formula, case, functional, average distance from ruthenium to the nitrogen donor in the ligand's ring [Å], mean Ru–O(water) bond distance [Å], number of H-bonds donated to outer-shell waters, count of accepted hydrogen bonds from outer-sphere water
[Ru(C2H3N3)2(H2O)4]²⁺(aq), "octahedral, singlet, ligand bound by 2 ring N, protonated at ring N ×2; ligand, in any protonation state: 1,2,4-triazole", B3LYP-D4/C-PCM with 12 explicit outer waters, 2.035, 2.170, 8, 4